We ran transition-state theory on optB88-vdW//r²SCAN+rVV10 (no better than guessing on published processes) on the initial uptake of Mo(CO)6 after the inhibitor 1-hexyne (100 Pa; a full layer wherever it stays) on bare W(110) surface versus an amorphous Si₃N₄ surface with 4.3 NH₂ per nm² and 4.3 NH per nm² (precursor partial pressure 10 Pa) (remark: r2SCAN+rVV10 missed its lab check on sticking probabilities; first steps on ideal surfaces, not a film's selectivity; one patch of a glass that a learned potential made; the slab has a lower form; this approach missed its lab check on selectivity; uptake on W(110) is rough) and found that its log10 of the relative uptake rate on W(110) versus Si₃N₄ at 150 °C is -48.7, its log10 of the relative uptake rate on W(110) versus Si₃N₄ at 250 °C is -39.8 and its log10 of the relative uptake rate on W(110) versus Si₃N₄ at 350 °C is -33.8.